{"formula": "interstitial F at the (011) twin boundary in MnP-type NiSi", "case": "1.51 solute atoms per nm²", "xc": "LAK + Landauer transport", "remark": "the same calculation in r2SCAN missed its lab check on pure metals' clean boundaries; may not be converged", "solute-induced increase in specific grain boundary resistance [fΩ m²]": 0.51, "areal resistance [fΩ m²]": 2.39, "electron reflection coefficient R (mean) [%]": 57.2, "area-normalized Landauer conductance [×10¹⁵ S/m²]": 0.2392}
{"formula": "O at the (11-24)[1-100] symmetric tilt boundary in hexagonal close-packed Ru", "case": "interstitial, 3.1 solute atoms per nm²", "xc": "LAK + Landauer transport", "remark": "the same calculation in r2SCAN missed its lab check on pure metals' clean boundaries; may not be converged", "solute-induced increase in specific grain boundary resistance [fΩ m²]": -0.139, "areal resistance [fΩ m²]": 0.610, "electron reflection coefficient R (mean) [%]": 51.9, "area-normalized Landauer conductance [×10¹⁵ S/m²]": 0.8503}
{"formula": "Mo segregated at the fcc Cu Σ5 (310)[001] symmetric tilt GB", "case": "substituting for Cu, 1.24 solute atoms per nm²", "xc": "r2SCAN + Landauer transport", "remark": "this method missed its lab check on pure metals' clean boundaries; what a magnetic solute adds depends strongly on the functional; the functionals differ on the solute's moment; may not be converged", "solute-induced increase in specific grain boundary resistance [fΩ m²]": 0.223, "areal resistance [fΩ m²]": 0.375, "electron reflection coefficient R (mean) [%]": 30.0, "area-normalized Landauer conductance [×10¹⁵ S/m²]": 0.8001}
{"formula": "Al-site W in the Σ5 (310)/[001] symmetric tilt GB of NiAl with the CsCl structure", "case": "1.29 solute atoms per nm²", "xc": "PBEsol + Landauer transport", "remark": "the same calculation in r2SCAN missed its lab check on pure metals' clean boundaries; may not be converged", "solute-induced increase in specific grain boundary resistance [fΩ m²]": 0.36, "areal resistance [fΩ m²]": 0.916, "electron reflection coefficient R (mean) [%]": 48.0, "area-normalized Landauer conductance [×10¹⁵ S/m²]": 0.5237}
{"formula": "Cu occupying the Al sublattice at the Σ9 (221)[1-10] symmetric tilt boundary of CsCl-structured RuAl", "case": "1.25 solute atoms per nm²", "xc": "r2SCAN + Landauer transport", "remark": "this method missed its lab check on pure metals' clean boundaries; may not be converged", "solute-induced increase in specific grain boundary resistance [fΩ m²]": 0.092, "areal resistance [fΩ m²]": 0.942, "electron reflection coefficient R (mean) [%]": 56.5, "area-normalized Landauer conductance [×10¹⁵ S/m²]": 0.5998}
{"formula": "C at the Σ9 (114)[1-10] symmetric tilt grain boundary in bcc W", "case": "interstitial, 2.35 solute atoms per nm²", "xc": "PBEsol + SOC + Landauer transport", "remark": "the same calculation in r2SCAN missed its lab check on pure metals' clean boundaries; the functionals differ widely on the added resistance; may not be converged", "solute-induced increase in specific grain boundary resistance [fΩ m²]": 0, "areal resistance [fΩ m²]": 1.60, "electron reflection coefficient R (mean) [%]": 56.3, "area-normalized Landauer conductance [×10¹⁵ S/m²]": 0.3527}
{"formula": "P at the Σ5 (310)[001] symmetric tilt grain boundary in bcc Mo", "case": "interstitial, 1.27 solute atoms per nm²", "xc": "LAK + Landauer transport", "remark": "the same calculation in r2SCAN missed its lab check on pure metals' clean boundaries; may not be converged", "solute-induced increase in specific grain boundary resistance [fΩ m²]": 0.077, "areal resistance [fΩ m²]": 0.780, "electron reflection coefficient R (mean) [%]": 48.0, "area-normalized Landauer conductance [×10¹⁵ S/m²]": 0.6150}
{"formula": "Cl substituting for Co at the Σ5 (310)[001] symmetric tilt grain boundary in fluorite CoSi2", "case": "1.12 solute atoms per nm²", "xc": "PBEsol + Landauer transport", "remark": "the same calculation in r2SCAN missed its lab check on pure metals' clean boundaries; a lower structure may exist; may not be converged", "solute-induced increase in specific grain boundary resistance [fΩ m²]": 0.040, "areal resistance [fΩ m²]": 2.27, "electron reflection coefficient R (mean) [%]": 64.8, "area-normalized Landauer conductance [×10¹⁵ S/m²]": 0.2850}
{"formula": "P at the Σ11 STGB (boundary plane (113), tilt axis [1-10]) in fcc Rh", "case": "interstitial, 1.19 solute atoms per nm²", "xc": "LAK + Landauer transport", "remark": "the same calculation in r2SCAN missed its lab check on pure metals' clean boundaries; may not be converged", "solute-induced increase in specific grain boundary resistance [fΩ m²]": 0.037, "areal resistance [fΩ m²]": 0.223, "electron reflection coefficient R (mean) [%]": 34.6, "area-normalized Landauer conductance [×10¹⁵ S/m²]": 1.553}
{"formula": "C in place of Si at the (131) twin boundary in C54-phase TiSi2", "case": "2.74 solute atoms per nm², with a the shortest axis and c the longest", "xc": "LAK + Landauer transport", "remark": "the same calculation in r2SCAN missed its lab check on pure metals' clean boundaries; may not be converged", "solute-induced increase in specific grain boundary resistance [fΩ m²]": 0.070, "areal resistance [fΩ m²]": 1.98, "electron reflection coefficient R (mean) [%]": 55.4, "area-normalized Landauer conductance [×10¹⁵ S/m²]": 0.2802}
{"formula": "Si in fcc Ir (at the Σ3 (111)[1-10] coherent twin STGB)", "case": "substituting for Ir, 5.21 solute atoms per nm²", "xc": "r2SCAN + Landauer transport", "remark": "this method missed its lab check on pure metals' clean boundaries; may not be converged", "solute-induced increase in specific grain boundary resistance [fΩ m²]": 0.391, "areal resistance [fΩ m²]": 0.489, "electron reflection coefficient R (mean) [%]": 48.1, "area-normalized Landauer conductance [×10¹⁵ S/m²]": 0.9832}
{"formula": "Sn substituting for Si at the (112)[1-10] symmetric tilt grain boundary in C11b MoSi2", "case": "1.22 solute atoms per nm²", "xc": "LAK + Landauer transport", "remark": "the same calculation in r2SCAN missed its lab check on pure metals' clean boundaries; may not be converged; sensitive to the cell, as the crystal has few channels", "solute-induced increase in specific grain boundary resistance [fΩ m²]": -3.4, "areal resistance [fΩ m²]": 12.9, "electron reflection coefficient R (mean) [%]": 60.1, "area-normalized Landauer conductance [×10¹⁵ S/m²]": 0.04643}
{"formula": "Co substituting for Cu at the (211) twin boundary in θ-CuAl2", "case": "2.71 solute atoms per nm²", "xc": "PBEsol + Landauer transport", "remark": "the same calculation in r2SCAN missed its lab check on pure metals' clean boundaries; may include another fault beside the boundary; may not be converged", "solute-induced increase in specific grain boundary resistance [fΩ m²]": 0.107, "areal resistance [fΩ m²]": 0.973, "electron reflection coefficient R (mean) [%]": 49.0, "area-normalized Landauer conductance [×10¹⁵ S/m²]": 0.5035}